Crystal	Symmetry	Case	Method	Remark	Surface energy γ [J/m2]
Zn₃S₂Te (11-20) surface	P3m1	4.0 Å film	PBEsol	-	0.27
Ru₄CoAl₅ (101) surface	P4/mmm	11.6 Å film	HSE06	doubtful: it includes the strain energy of another functional's geometry	2.79
aluminum orthoniobate (010) surface	C2/c	10.1 Å film	HSEsol	doubtful: it includes the strain energy of another functional's geometry	1.81
Nb₅Se₄ (110) surface	I4/m	7.0 Å film	HSE06	doubtful: it includes the strain energy of another functional's geometry	0.75
RhNbO₄ (001) surface	P2/c	12.8 Å film	PBEsol	-	1.56
HfPdNiAl (10-10) surface	P-3m1	10.8 Å film	r2SCAN	-	2.42
Pu₂Rh₂In (100) surface	P4/mbm	11.1 Å film	r2SCAN	-	1.21
gadolinium oxytelluride (101) surface	I4/mmm	3.7 Å film	r2SCAN	-	0.83
ordered Mg₀.₅Hg₀.₅Te (11-20) surface	P3m1	9.2 Å film	TM	-	0.25
Sc4InAl	P-6m2	(11-20) surface, 7.4 Å film	HSE06	doubtful: it includes the strain energy of another functional's geometry	1.27
Co₄Cu₃ (11-20) surface	R-3m	6.2 Å film	PBEsol	-	2.50
Cs₅H₄Br (010) surface	C2/m	9.1 Å film	r2SCAN+D3(BJ)	-	0.24
Ta₃W₂Mo₂ (001) surface	P-1	11.9 Å film	HSE06	doubtful: it includes the strain energy of another functional's geometry	3.60
WCo₃Al₂ (101) surface	P4/mmm	5.3 Å film	HSE06	doubtful: it includes the strain energy of another functional's geometry	3.11
Tl₂HgBr₄ (100) surface	C2/m	11.8 Å film	r2SCAN	-	0.15
Y₂Pt₂In (100) surface	P4/mbm	15.4 Å film	SCAN+rVV10	doubtful: it includes the strain energy of another functional's geometry	1.69